First-principles data

formula; case; theory; remark; result
RuCp2 adsorbed on α-cristobalite SiO2(101) with 4.9 F per nm²; intact molecule, surface coverage 0.61 nm^-2; ωB97M-V//r²SCAN+rVV10; not checked against measurements; E_slab+ads − E_slab − E_ads,free -0.50 eV
SiH3Cl on the Si(100)-(2×1):H surface, one H on every dimer atom; intact molecule, surface coverage 0.85 nm^-2; r²SCAN+rVV10; not checked against measurements; E_slab+ads − E_slab − E_ads,free -0.26 eV
Zr(NMe2)4 adsorbed on Ru(0001), with a quarter layer of O in hcp hollows (2×2); coverage 0.99 per nm², intact; r²SCAN+rVV10; not checked against measurements; E_slab+ads − E_slab − E_ads,free -3.33 eV
Mo(CO)6 bound to hydroxylated monoclinic HfO2(-111), areal OH densities: terminal 2.3/nm², bridging 2.3/nm²; intact molecule, surface coverage 0.76 nm^-2; HSE06-D3//r²SCAN+rVV10; "not checked against measurements; a bond of the surface opens"; E_slab+ads − E_slab − E_ads,free -1.21 eV
SiCl3N(C(CH3)(NCH3))(CH3)(ad) on the (100) face of delta-phase Ni2Si ending in a layer of Ni (b axis shortest, c axis longest); -; rev-vdW-DF2; "this method missed its lab check; a lower, chelated state may have been missed; some starts fell apart, so it may be short-lived"; "chemisorption or physisorption energy (negative if bound) -1.45 eV; E_f vs. CH4(g), NH3(g), SiH4(g), HCl(g) and H2(g) 0.01 eV"
C2H4 adsorbed on amorphous Al2O3 with 7.2 F per nm²; intact molecule, surface coverage 0.90 nm^-2; RPBE-D3//r²SCAN+rVV10; "not checked against measurements; one small patch, and a learned potential made the glass; the surface is metastable, as it has a lower form"; E_slab+ads − E_slab − E_ads,free -0.69 eV
SiH3(NMe2) adsorbed on fluorinated wurtzite ZnO(10-10), with 11.9 F per nm²; intact molecule, surface coverage 0.75 nm^-2; r²SCAN+rVV10; "not checked against measurements; the surface is metastable, as it has a lower form; at best metastable, as a reacted form is lower in r2SCAN+rVV10; a bond of the surface opens"; E_slab+ads − E_slab − E_ads,free -1.34 eV
SiF4 on hydroxylated anatase TiO2(001) with 4.7 terminal OH per nm²; intact molecule, surface coverage 0.78 nm^-2; r²SCAN+rVV10; "not checked against measurements; distant slab atoms move, so it may depend on the cell's size; the real surface's reconstruction is left out"; E_slab+ads − E_slab − E_ads,free -1.14 eV